Calculated properties

Crystal & Space group & Case & Theory & Remark & Result \\
\hline
HfO2 & Pca21 & B migration by the interstitial mechanism, path: the lowest for long-range travel along one line, charge -1 & GGA-PBEsol & not checked against measurements & E$_{m}$ 1.51 eV \\
Ca-Hf co-doped wurtzite AlN with 8.33% Ca and 8.33% Hf on the cation sites & - & (0001) film, -3% epitaxial strain, one Al$_{40}$Ca$_{4}$Hf$_{4}$N$_{48}$ SQS supercell & r2SCAN+rVV10 & the same calculation in HSE06 missed its lab check & calculated bandgap energy (counting any defect levels) 2.8 eV \\
gaseous SnMeI3 & - & name: triiodo(methyl)tin & ωB97M-V//ωB97X-D3(BJ) & - & cation energy change on optimisation from the neutral molecule's geometry -0.69 eV; change in anion energy upon geometry optimization from the neutral structure -1.23 eV \\
SiF$_{4}$* → SiF$_{3}$* + F* on Ir(111) & - & - & optB88-vdW//rev-vdW-DF2 & the same calculation in rev-vdW-DF2 missed its lab check & E$_{a}$ from the adsorbed reactant 1.00 eV; apparent activation energy relative to the gas-phase reactant 0.70 eV \\
polar o-Hf$_{0.5}$Zr$_{0.5}$O$_{2}$ with 6.25% of the cations replaced by Ce & - & (111)-oriented film at -1% biaxial strain, single Hf$_{15}$Zr$_{15}$Ce$_{2}$O$_{64}$ special quasirandom structure, lowest unconstrained polarization-switching path found for 32 formula units & DFT-LDA & not checked against measurements & ferroelectric switching barrier 32.4 meV per formula unit \\
dissociative (e,2e) ionization of gas-phase Ir(NH$_{2}$) to Ir⁺ and neutral NH$_{2}$ & - & - & B2GP-PLYP-D3(BJ)//ωB97X-D3(BJ) & not checked against measurements; a ground state's spin is unsure & reaction threshold energy from thermochemistry at 0 K 11.92 eV \\
single Si atom adsorbed on a suspended 2H-WSe$_{2}$ monolayer & - & - & r2SCAN+rVV10 & not checked against measurements & binding energy of the free neutral atom to the sheet (positive if bound) 1.20 eV \\
gaseous Al(SiH3)2 & - & name: bis(silyl)aluminium & CCSD(T)//ωB97X-D3(BJ) & not checked against measurements & IP_vert 7.20 eV; IP_ad 6.36 eV; electron affinity (adiabatic) 1.88 eV; VDE (anion) 2.39 eV \\
dissociation of gaseous GeF$_{2}$Br$_{2}$⁺ into GeF$_{2}$Br and Br⁺ & - & - & ωB97M-V//ωB97X-D3(BJ) & not checked against measurements & D(0 K) 3.74 eV \\
polar orthorhombic (Pca21) Hf0.5Zr0.5O2 with Cd on 9.38% of the cation sites and compensating vacancies on 4.69% of the O sites & - & stress-free, one quasi-random Zr15Hf14Cd3O61 cell, single domain, axis 1 the long one and 3 along the polarization as counted from fluorite & r2SCAN+rVV10 & not checked against measurements; the polar phase is strongly distorted; a more distorted form of the stress-free polar phase is lower; functionals disagree widely & piezoelectric tensor component e$_{33}$ -0.48 C m⁻² \\
gas-phase electron-impact dissociative ionization e + GeCl$_{2}$(NH$_{2}$) → GeCl(NH$_{2}$)⁺ + Cl + 2e & - & - & ωB97M-V//ωB97X-D3(BJ) & not checked against measurements & reaction threshold energy from thermochemistry at 0 K 11.40 eV \\
orthorhombic Hf0.5Zr0.5O2 between W(001) electrodes & - & model's 5 Hf atoms bonded to six O in the orthorhombic Hf0.5Zr0.5O2 in a stack & PBEsol on r2SCAN geometries & atoms' shifts narrowly missed their lab check; one small model of the interface; the shift's zero is unsure by a few tenths of an eV; the frozen core made Hf's shifts 21% too large in test molecules & mean initial-state Hf 4f binding-energy shift (relative to the mean line 3 to 5.5 Å from the metal in the orthorhombic Hf0.5Zr0.5O2) -0.19 eV; lowest initial-state Hf 4f binding-energy shift (relative to the mean line 3 to 5.5 Å from the metal in the orthorhombic Hf0.5Zr0.5O2) -0.34 eV; highest initial-state Hf 4f binding-energy shift (relative to the mean line 3 to 5.5 Å from the metal in the orthorhombic Hf0.5Zr0.5O2) -0.10 eV \\
lone Ca atom on a substrate-free pristine 1H-MoTe$_{2}$ single layer & - & - & RPBE on r2SCAN+rVV10 geometries & the same calculation in r2SCAN+rVV10 missed its lab check & E$_{b}$ at the lowest-energy site, relative to the free atom (positive = bound) 0.46 eV; transition-state energy for penetration relative to the free atom 1.61 eV \\
(110) facet of Al$_{3}$Ta, Al-terminated, with adsorbed Al atoms & - & slab area 1.4 × 10⁻¹⁴ cm² per cell & optB88-vdW//rev-vdW-DF2 & not checked against measurements; lies above a mixture of thinner and denser layers in rev-vdW-DF2 & E$_{f}$ per adsorbate at 2.2 nm⁻² (average, referenced to bulk Al) 0.18 eV; E$_{f}$ per adsorbate at 4.3 nm⁻² (average, referenced to bulk Al) 0.12 eV; E$_{f}$ per adsorbate at 6.5 nm⁻² (average, referenced to bulk Al) 0.10 eV; E$_{f}$ per adsorbate at 8.6 nm⁻² (average, referenced to bulk Al) 0.06 eV; E$_{f}$ per adsorbate at 10.8 nm⁻² (average, referenced to bulk Al) 0.06 eV; E$_{f}$ per adsorbate at 12.9 nm⁻² (average, referenced to bulk Al) 0.04 eV \\
the gas-phase dissociative electron attachment e⁻ + TiCl4(AsH3) → TiCl4⁻ + AsH3 & - & - & ωB97M-V//ωB97X-D3(BJ) & not checked against measurements; far from the other functionals & reaction threshold energy from thermochemistry at 0 K -3.09 eV \\
gaseous Hf(CF3)(OMe)3 & - & name: trimethoxo(trifluoromethyl)hafnium & ωB97M-V//ωB97X-D3(BJ) & - & F 2p contribution to the hole orbital after ionisation without geometry relaxation 36 %; C 2p contribution to the hole orbital after ionisation without geometry relaxation 24 %; C 2s contribution to the hole orbital after ionisation without geometry relaxation 12 %; Hf 5d contribution to the hole orbital after ionisation without geometry relaxation 9 %; O 2p contribution to the hole orbital after ionisation without geometry relaxation 8 %; share of the vertical-ionization hole orbital not accounted for by the isolated atoms' occupied shells 5 % \\
gas-phase reaction SiH2(NEt2)2 → SiH2(NEt2) + NEt2 & - & - & ωB97M(2)//PBE0-D3(BJ) & not checked against measurements & ΔH$_{diss}$(298 K) of the bond 391.4 kJ mol⁻¹ \\
ion-pair process e⁻ + SnH$_{3}$(NiPr$_{2}$)(g) → SnH$_{3}$⁻(g) + NiPr$_{2}$⁺(g, rearranged) + e⁻ & - & - & r2SCAN-D4//ωB97X-D3(BJ) & not checked against measurements & reaction threshold energy from thermochemistry at 0 K 5.61 eV \\
zinc blende Ge$_{0.5}$Si$_{0.5}$ & #216 & zinc incorporated on the silicon sublattice (ZnSi) & HSE & - & nearest-neighbour Zn–Ge distance, charge state 0 2.36 Å; off-center displacement of Zn (charge state 0) 0.04 Å; nearest-neighbour Zn–Ge distance, charge state -1 2.37 Å; off-center displacement of Zn (charge state -1) 0.01 Å; nearest-neighbour Zn–Ge distance, charge state -2 2.37 Å; off-center displacement of Zn (charge state -2) 0.03 Å \\
Mo$_{3}$Al & #223 & randomly distributed Mo vacancies, 16% of Mo sites, equivalent to 12.0 per 100 total lattice sites & GGA-PBEsol & - & electronic density of states at the Fermi energy, N(E$_{F}$) 0.68 states/(eV atom) \\
LaAu$_{2}$ & #191 & relaxed using the r2SCAN functional & r2SCAN + Boltzmann transport with a constant mean free path & this method missed its lab check; the lattice has imaginary phonons at 295 K in one or more functionals; the bands' parts of the mean Hall coefficient nearly cancel, so unequal scattering could change even its sign & ordinary R$_{H}$ (B ∥ a, B → 0, 295 K) 0.907 ×10⁻¹⁰ m³/C; R$_{H}$ (ordinary, B → 0, B ∥ c, T = 295 K, negative if electron-like) 0.814 ×10⁻¹⁰ m³/C; direction-averaged ordinary low-field Hall coefficient R$_{H}$ at 295 K (negative for electrons) 0.876 ×10⁻¹⁰ m³/C \\
reaction in water of the HF$_{2}$⁻ anion with the silicon nitride model compound Si(NHSiH$_{3}$)$_{2}$(OH)-NHSiH$_{3}$ to break the Si–N bond & - & 3 additional explicit water molecules, 1 M etchant, associative mechanism & ωB97M-V/SMD//B3LYP-D4 & this method missed its lab check; ωB97M-V's Si-N barriers are far below those from measured etch rates & maximum Gibbs energy rise from the reactants or any minimum to a later transition state at 25 °C 53.8 kJ mol⁻¹; log10 of the Eyring rate constant per bond (s⁻¹) at 25 °C and 1 M etchant 3.4; base-10 logarithm of the second-order rate constant per bond in L/(mol·s) from the Eyring equation at 25 °C and infinite dilution 3.4 \\
wurtzite gallium nitride & - & magnesium incorporated on the gallium sublattice (MgGa), charge 0, spin 1/2, about C1 symmetry, nucleus: Ga with 4 N at 1.90 to 1.96 Å, 1.9 Å from the atom with the most spin, mean of 2 alike & DD-PBE0 on HSE06 geometries & may not be the lowest state of this charge; the cell is far too small for this state; the isotropic part lacks core polarization & ⁶⁹Ga isotropic hyperfine coupling -27.3 MHz; dipolar hyperfine coupling T(⁶⁹Ga) (A∥ = A$_{iso}$ + 2T) -0.73 MHz \\
bare Ru(0001) versus methylated amorphous SiO2 (a model of SiOCH), with 2.8 Si-CH3 and 1.4 OH per nm² & - & initial uptake of dicarbonyl(cyclopentadienyl)cobalt after the inhibitor bis(dimethylamino)dimethylsilane (100 Pa; a layer with a one-molecule gap in each cell wherever it stays, which leaves SiOCH with none), precursor at 10 Pa & transition-state theory on rev-vdW-DF2//r2SCAN+rVV10 (no better than guessing on published processes) & this method missed its lab check on sticking probabilities; first steps on ideal surfaces, not a film's selectivity; one patch of a glass that a learned potential made; the slab may have a lower form; this approach missed its lab check on selectivity; uptake on Ru(0001) may be too high & log10 of the uptake rate ratio of Ru(0001) to SiOCH at 150 °C 18.3; log10 of the uptake rate ratio of Ru(0001) to SiOCH at 250 °C 15.6; log10 of the uptake rate ratio of Ru(0001) to SiOCH at 350 °C 13.8 \\
gaseous SiO(OH) & - & name: hydroxooxosilicon & ωB97M-V//ωB97X-D3(BJ) & - & cation energy change on optimisation from the neutral molecule's geometry -1.11 eV; change in anion energy upon geometry optimization from the neutral structure -0.37 eV \\
gaseous GeHEt2 & - & name: diethylhydridogermanium & binary-encounter-Bethe (BEB) theory on Hartree-Fock orbitals with an ωB97M-V threshold & not checked against measurements & k$_{iz}$ (Maxwellian, T$_{e}$ = 2 eV) 6.8e-16 m³/s; k$_{iz}$ (Maxwellian, T$_{e}$ = 3 eV) 4.1e-15 m³/s; k$_{iz}$ (Maxwellian, T$_{e}$ = 5 eV) 2.3e-14 m³/s; k$_{iz}$ (Maxwellian, T$_{e}$ = 10 eV) 1.1e-13 m³/s \\
reaction Ru(CH3C(CH)CHC(CH2)CH3)(dmpd)* → Ru(dmpd)* + CH3C(CH)CHC(CH2)CH3* on Ru(0001) & - & dmpd: 2,4-dimethylpentadienyl & harmonic transition-state theory on optB88-vdW//rev-vdW-DF2 & the same calculation in rev-vdW-DF2 missed its lab check on barriers & log10 k$_{f}$(200 °C) in s⁻¹ 8.7; log10 k$_{f}$(300 °C) in s⁻¹ 9.6; log10 k$_{f}$(400 °C) in s⁻¹ 10.3; common logarithm of the rate constant of the back reaction in s⁻¹ per site, at 300 °C and unit coverages 6.1 \\
α-silicon nitride & #159 & interstitial titanium atom ($\mathrm{Ti_{i}}$) & HSE & a lower state may be missing; this method missed its lab check on levels & PL band width W(300 K) for hole capture by the +1 state 0.57 eV \\
wurtzite Al$_{0.67}$Sc$_{0.33}$N(0001) capacitor with short-circuited Mo(110) electrodes & - & 8 cation planes thick, ordered alloy with zigzag chains of the rarer cation, bcc Mo strained to fit the film, abrupt single-domain model, with 1 N added for each outermost cation at its top interface, polarized away from the top interface & RPBE on r2SCAN+rVV10 geometries & not checked against measurements; an electrode reconstructed; includes any change in the interface's reconstruction & energy change on adding nitrogen to the stoichiometric interface from N$_{2}$ at 0 K, no correction applied -0.13 eV per N added \\
CH$_{2}$N* → CH$_{2}$* + N* on the Si/Ti-terminated C54-TiSi$_{2}$(131) surface (lattice parameters a < b < c) & - & - & r2SCAN+rVV10//rev-vdW-DF2 & the same calculation in rev-vdW-DF2 missed its lab check & E$_{a}$ from the adsorbed reactant 1.50 eV \\
Si(100)-(2×1), with one Cl on each dimer atom & - & surface Cl atom (bonded to Si of the adsorbate; 2.8 Å above the adsorbate-free surface's top heavy atom) beside reacted SiH2I2 (split into ClH2ISi (with Cl from the slab, with no bond to the surface) and I (on Si)), coverage 0.85 per nm² & r2SCAN on r2SCAN+rVV10 geometries & other products may be lower & Bader charge on Cl in the ground state -0.75 e; Bader atomic charge q(Cl) in the core-hole final state, hole charge counted 0.02 e \\
O$_{3}$ on am-SiO$_{2}$ with a surface Si-CH$_{3}$ concentration of 4.1×10¹⁴ cm⁻² & - & coverage 0.69 × 10¹⁴ cm⁻², molecular state & rev-vdW-DF2//r2SCAN+rVV10 & not checked against measurements; one small patch, and a learned potential made the glass; at best metastable, as a reacted form is lower in r2SCAN+rVV10 & adsorbate binding energy E$_{b}$ (more negative = stronger binding) -0.28 eV \\